DFT results

At the hybrid DFT (HSE06) level, Co on Ta's site in Ta3N5 in Cmcm (on the 4c site with 6 N neighbours at a mean 2.08 Å) (remark: this charge state isn't settled) shows a d_NN(Co–N) at q = +4 of 1.89 Å, an off-centre displacement of the Co atom at charge +4 of 0.90 Å, a d_NN(Co–N) at q = +3 of 1.97 Å, an off-centre displacement of the Co atom at charge +3 of 0.44 Å, a d_NN(Co–N) at q = -3 of 2.02 Å and an off-centre displacement of the Co atom at charge -3 of 0.11 Å.